Computed values

1. amorphous Al2O3 with 7.2 OH per 100 Å² of surface, reaction Mo(CO)6 → Mo(CO)5* + CO at a full inhibitor layer of 2,2,6,6-tetramethyl-3,5-heptanedione (enol) (bound by Hthd + OH* → C11H19O2* + H2O; 1.8 per nm²), less one molecule per cell,, 1.11 nm² of surface per supercell: r²SCAN+rVV10 (remark: one patch of a glass that a learned potential made; the slab has a lower form) q_Bader of the reacting O atom at the transition state -1.35 e, q_Bader of the reacting Mo atom at the transition state 1.51 e, q_Bader of the reacting C atom at the transition state 1.14 e
2. amorphous SiO2 with 4.1 OH per 100 Å² of surface, reaction O-H* + MoCl5 → O-MoCl4* + HCl at a full inhibitor layer of (tert-butyl)(dimethylamino)dimethylsilane (bound by SiMe2(tBu)(NMe2) + H* → SiC6H15* + C2H7N; 2.1 per nm²), less one molecule per cell,, 1.45 nm² of surface per supercell: r²SCAN+rVV10 (remark: one patch of a glass that a learned potential made; the slab has a lower form) q_Bader of the reacting O atom at the transition state -1.39 e, q_Bader of the reacting H atom at the transition state 0.54 e, q_Bader of the reacting Mo atom at the transition state 2.20 e, q_Bader of the reacting Cl atom at the transition state -0.49 e
3. amorphous HfO2 with 6.7 OH per nm², reaction O-[C4H12NSi]* + Hf(MeCp)2Me2 → O-Hf(MeCp)2Me* + [C4H12NSi]Me (Hf(MeCp)2Me2 = dimethylbis(methylcyclopentadienyl)hafnium) at a full inhibitor layer of bis(dimethylamino)dimethylsilane (bound by SiMe2(NMe2)2 + H* → SiC4H12N* + C2H7N; 1.7 per nm²), less one molecule per cell,, 1.19 nm² cell: r²SCAN+rVV10 (remark: an unconfirmed saddle; one patch of a glass that a learned potential made; other bonds change too) q_Bader of the reacting O atom at the transition state -1.54 e, q_Bader of the reacting Si atom at the transition state 2.97 e, q_Bader of the reacting Hf atom at the transition state 2.20 e, q_Bader of the reacting C atom at the transition state -0.53 e